Simulation summary

crystal & symmetry & case & method & remark & integrated p spin density inside the atomic PAW sphere [electrons] \\
\hline
α-Al2O3 & R-3c & F on O's site next to Y on Al's site, charge 0, spin 1/2, about C1 symmetry, nucleus: O with 4 Al at 1.87 to 2.07 Å, 2.97 Å from the atom with the most spin & DFT-HSE06 & this charge is never the stable one & 0.020 \\
w-aluminium nitride & - & Pt at the Al position, charge +1, spin 1, about C3v symmetry, nucleus: N with 3 Al at 1.88 to 1.91 Å and 1 Pt at 2.05 Å, 2.05 Å from the atom with the most spin, mean of 3 alike & DFT-HSE06 & - & 0.184 \\
monoclinic hafnium dioxide & P21/c & Zr at the Hf position adjacent to Ca at the Hf position, charge -1, spin 1/2, about C1 symmetry, nucleus: O with 2 Hf at 2.04 to 2.12 Å, 1 O at 2.13 Å and 1 Ca at 2.36 Å, with the most spin & DFT-HSE06 & this charge is never the stable one & 0.523 \\
h-BN & P63/mmc & C on B's site next to C on B's site, at the measured lattice, charge +1, spin 1/2, about C2v symmetry, nucleus: N with 1 C at 1.39 Å and 2 B at 1.47 to 1.48 Å, 1.39 Å from the atom with the most spin, mean of 2 alike & DFT-HSE06 & - & 0.009 \\
monoclinic ZrO2 & P21/c & Co on Zr's site, charge +1, spin 2, about C1 symmetry, nucleus: O with 1 Co at 2.08 Å and 3 Zr at 2.11 to 2.23 Å, 2.08 Å from the atom with the most spin & DFT-HSE06 & a lower, rearranged state exists; the ground state is unsure & 0.084 \\
beta-Ga2O3 & C2/m & Al on Ga's site next to Li on Ga's site, charge +1, spin 3/2, on the Ga site with 4 O at a mean 1.84 Å and the Ga site with 6 O at a mean 2.00 Å, about C1 symmetry, nucleus: O with 3 Ga at 1.85 to 2.01 Å, 4.93 Å from the atom with the most spin & DFT-HSE06 & the ground state is unsure & 0.125 \\